Computed values

* Ti₂Pt₂GeSi (R3m): PET-MAD-S 1.6 (machine-learned potential) second-order elastic constant C44 61.69 GPa, Voigt-Reuss-Hill Poisson ratio ν_VRH 0.320, longitudinal acoustic velocity (polycrystalline average) 5.241 km s⁻¹, aggregate shear-wave velocity V_S 2.694 km s⁻¹, Θ_D (elastic) 348.3 K
* Ir₆Pt (R3̄m): PET-MAD-S 1.6 (machine-learned potential) second-order elastic constant C44 143.9 GPa